Computed values

| Crystal | Symmetry | Theory | Lowest optical phonon at the zone centre (negative if imaginary) [cm⁻¹] |
|---|---|---|---|
| Co4Cu | I4/m | PBEsol | 196.6 |
| Mo4 Nb5 W1 | P4/mmm | PBEsol | 49.90 |
| Al1 Pt5 | C2/m | SevenNet-l3i5 (machine-learned potential) | 32.43 |
| Au1 La4 Ru1 | C2/c | PBEsol | 35.78 |
| Sc4GaGeC2 | P-6m2 | PBEsol | 73.10 |
| I1 Pt1 Sr2 | P21/m | PBEsol | 47.53 |
| Mg5 Ni1 Pd4 | P4/mmm | PBEsol | 61.04 |
| Ag1 Ca1 Ge2 | P21/m | PET-OMat-S (machine-learned potential) | 58.97 |
| Cd1 S2 Te3 Zn4 | R3m | Stillinger-Weber (force field) | 39.12 |
| Ga1 Rh2 V1 | P4/mmm | PBEsol | 116.2 |
| S1 Zr3 | I-4 | PET-OMat-S (machine-learned potential) | 64.96 |
| As5 Bi1 Y6 | C2/m | PBEsol | 79.89 |
| Hf1 Te4 | P4/mcc | PET-OMat-S (machine-learned potential) | 55.82 |
| Ga2AlAs3 | Cc | MACE-MPA-0 (machine-learned potential) | 69.62 |
| Au1 Co1 K2 O4 | Amm2 | PBEsol | 84.52 |
| As1 Ca1 P2 | P-1 | PBEsol | 65.13 |